{"compound": "TaCuGa2", "space_group": "P4/mmm", "system": "Cd substituting for Ga, 1 in 16", "method": "DFT-HSE06", "density of states within about 0.4 eV of the Fermi level [states/eV per atom]": 0.179}